Within PBEsol, Si solute atom at the [0001]-tilt Σ7 (21-30) symmetric GB in hexagonal close-packed Ru (1 solute atom per 0.61 nm²) (remark: only its sign in r2SCAN was checked against measurements; the host has moments that may be an artifact) is found to have a Rice-Wang strengthening energy per solute atom (positive = strengthening, negative = embrittling), solute left at its as-cleaved site of -0.22 eV.